Computed values

When Si11.4Al10.7B9.9Zr4.8O63.2 glass is calculated with r2SCAN with HSE06's shift (remark: a learned potential made the glass), the calculated Tauc gap is 5.732 eV and the refractive index (633 nm) is 1.593.
We ran r2SCAN with HSE06's shift on Si35.6B3.5O29.8N31.1 glass (remark: a learned potential made the glass) and found that its calculated Tauc gap is 5.161 eV and its refractive index (633 nm) is 1.721.
When Al22.6Si16.3O50.1N11 glass is calculated with r2SCAN with HSE06's shift (remark: a learned potential made the glass), the calculated Tauc gap is 5.640 eV and the refractive index (633 nm) is 1.676.
When Si28.3Ca8Al5.9O26.6N31.2 glass is calculated with r2SCAN with HSE06's shift (remark: a learned potential made the glass), the calculated Tauc gap is 5.117 eV and the refractive index (633 nm) is 1.840.
We ran r2SCAN with HSE06's shift on Ti19Ta11.1Al1.6O68.3 glass (remark: a learned potential made the glass) and found that its calculated Tauc gap is 4.213 eV and its refractive index (633 nm) is 2.252.
We ran r2SCAN with HSE06's shift on Si27.2Al11.1O42.5N19.1 glass (remark: a learned potential made the glass) and found that its calculated Tauc gap is 5.607 eV and its refractive index (633 nm) is 1.710.
We ran r2SCAN with HSE06's shift on Al27.9Na11.4Si4.4O56.3 glass (remark: a learned potential made the glass) and found that its calculated Tauc gap is 5.362 eV and its refractive index (633 nm) is 1.585.
When amorphous Hf44Al29Si17Zr10 oxynitride with 19% N is calculated with r2SCAN with HSE06's shift (remark: a learned potential made the glass), the calculated Tauc gap is 4.264 eV and the refractive index (633 nm) is 1.993.
We ran r2SCAN with HSE06's shift on Hf21.1La12.4Sr2.9O63.6 glass (remark: a learned potential made the glass) and found that its calculated Tauc gap is 5.449 eV and its refractive index (633 nm) is 2.043.
We ran r2SCAN with HSE06's shift on amorphous Hf87Zr13 oxide (remark: a learned potential made the glass) and found that its calculated Tauc gap is 5.291 eV and its refractive index (633 nm) is 2.108.
We ran r2SCAN with HSE06's shift on amorphous Ta69Zr25Hf6 oxide (remark: a learned potential made the glass) and found that its calculated Tauc gap is 4.686 eV and its refractive index (633 nm) is 2.143.
We ran r2SCAN with HSE06's shift on Si18Ge15.3O66.7 glass (remark: a learned potential made the glass) and found that its calculated Tauc gap is 5.879 eV and its refractive index (633 nm) is 1.524.
When Al13.2La13.2Zr11.3O62.3 glass is calculated with r2SCAN with HSE06's shift (remark: a learned potential made the glass), the calculated Tauc gap is 5.505 eV and the refractive index (633 nm) is 1.965.
We ran r2SCAN with HSE06's shift on Al20.8Y19.2O60 glass (remark: a learned potential made the glass) and found that its calculated Tauc gap is 5.682 eV and its refractive index (633 nm) is 1.837.
When amorphous Hf53Zr47 oxynitride with 25% N is calculated with r2SCAN with HSE06's shift (remark: a learned potential made the glass), the calculated Tauc gap is 3.590 eV and the refractive index (633 nm) is 2.361.
When germanium-tellurium-selenium glass (36 at.% Ge, 29 at.% Te and 35 at.% Se) is calculated with r2SCAN with HSE06's shift (remark: a learned potential made the glass; this method failed a lab check: Tauc gap, between like materials), the calculated Tauc gap is 0.810 eV.
When germanium-antimony-selenium-sulfur glass (29 at.% Ge, 27 at.% Sb, 16 at.% Se and 28 at.% S) is calculated with r2SCAN with HSE06's shift (remark: a learned potential made the glass; this method failed a lab check: Tauc gap, between like materials), the calculated Tauc gap is 0.565 eV.
We ran r2SCAN with HSE06's shift on Al19.4Hf17.2O63.4 glass (remark: a learned potential made the glass) and found that its calculated Tauc gap is 5.825 eV and its refractive index (633 nm) is 1.900.
When amorphous Ge39Sb16Te45 is calculated with r2SCAN with HSE06's shift (remark: a learned potential made the glass; this method failed a lab check: Tauc gap, between like materials), the calculated Tauc gap is 0.487 eV.
We ran r2SCAN with HSE06's shift on Al23.5Zr13.8O62.8 glass (remark: a learned potential made the glass) and found that its calculated Tauc gap is 5.493 eV and its refractive index (633 nm) is 1.904.
When amorphous Si65Al18B17 oxynitride with 64% N is calculated with r2SCAN with HSE06's shift (remark: a learned potential made the glass), the calculated Tauc gap is 4.890 eV and the refractive index (633 nm) is 1.867.
When gallium-silver-tellurium glass (25 at.% Ga, 5 at.% Ag and 70 at.% Te) is calculated with r2SCAN with HSE06's shift (remark: a learned potential made the glass; this method failed a lab check: Tauc gap, between like materials), the calculated Tauc gap is 0.732 eV.
We ran r2SCAN with HSE06's shift on Hf22.1Zr15.3O38.2N24.4 glass (remark: a learned potential made the glass) and found that its calculated Tauc gap is 3.335 eV and its refractive index (633 nm) is 2.440.
When Si17.2Na13.4Al11.3O58.1 glass is calculated with r2SCAN with HSE06's shift (remark: a learned potential made the glass), the calculated Tauc gap is 5.718 eV and the refractive index (633 nm) is 1.511.